Compound, Case, Method, Remark, CQ(⁹³Nb) [MHz]
monoclinic HfO2, "Nb-Sr pair (Nb_Hf–Sr_Hf), charge -2, spin 1/2, about C1 symmetry, nucleus: Nb with 7 O at 1.93 to 2.32 Å, part of the defect and with the most spin", PBEsol on HSE06 geometries, not checked against measurements, -95.9